[rev-vdW-DF2] nickel metavanadate (C2/m) (remark: doubtful): hole conductivity effective mass (directional harmonic mean) = 3.889 m_e
[PBEsol] niobium carbide, thin film exposing the (110) face, t ≈ 13 Å, outermost Nb atoms replaced with W: calculated bandgap = 0.00 eV
[PBE] ε-titanium monoxide, Pb(Ti) (6-fold site), with 16.7% lead: DOS within ~0.4 eV of EF = 0.388 states/eV per atom
[PBEsol] ordered ZnS₀.₆Se₀.₄ (R3m), (112̄0) surface, 7.7 Å thick film: average nearest-neighbor distance ⟨dNN⟩ = 2.293 angstrom, slab thickness between the outermost nuclei = 6.345 angstrom, minimum nearest-neighbour distance = 2.241 angstrom